First-principles data

r2SCAN predicts that Sc₆BiP₄ (Cmcm) has an ω_p of 2.23 eV, a √⟨v_F²⟩ of 3.33 ×10⁵ m/s, a ρλ of 35.2 ×10⁻¹⁶ Ω m², an ω_p,min of 1.18 eV, a largest principal plasma frequency of 2.68 eV and a ρλ along the most favorable axis of 24.2 ×10⁻¹⁶ Ω m². r2SCAN gives LiBa₂Cu₃Sb₄ (P-4m2) an ω_p of 4.35 eV, a √⟨v_F²⟩ of 7.15 ×10⁵ m/s, a ρλ of 20.2 ×10⁻¹⁶ Ω m², an ω_p,min of 2.11 eV, a largest principal plasma frequency of 5.12 eV and a ρλ along the most favorable axis of 15.1 ×10⁻¹⁶ Ω m². r2SCAN+rVV10 predicts that Fr₂LiBr₃ (Cmcm) has a ΔH_f of -1.90 eV per atom. r2SCAN predicts that Zr₃Rh₂Sn₃ (P-62m) has a D(E_F) with spin-orbit interaction of 0.58 per eV per atom.